Calculated properties

r2SCAN+rVV10 run on amorphous InGaZnO₄ slab bearing 6.9 OH per square nanometer of surface, band of the torsion of OH bonded to Ga (one mode per cell) at the reacting site after the step O-H* + O-AlMe2* → (O)2AlMe* + CH4 (earlier: AlMe3 monomer binds at O-H and loses Me as CH4), cell covering 1.2 square nanometres (remark: not checked against measurements; one small patch, and a learned potential made the glass; noisy force constants; the product may have lower forms) finished: integrated IR absorption intensity per cell, polarised along the surface normal = 9.0 km/mol
r2SCAN run on amorphous Ga-Zn oxide (Ga:Zn = 1:2), Ga atom (bonded to 5 O; 3.56 Å from the defect) at interstitial H (charge -1; as a hydroxyl; nearest metals Ga at 2.3 Å, Zn at 2.4 Å, Zn at 2.6 Å, Zn at 2.7 Å and Zn at 3.0 Å) (remark: not checked against measurements; a learned potential made the glass; metals trap two of the electrons, and in HSE06 such forms are almost never as stable as charge +1; includes a lasting rearrangement of the glass; without the cell's charged background, about 0.2 eV higher per unit of positive charge; with the core hole its sign may differ) finished: initial-state Ga 1s core-level binding energy shift relative to the Ga average in the defect-free film = -0.07 eV, Ga 1s binding energy shift without final-state effects, relative to the same atom in the absence of the defect = 0.10 eV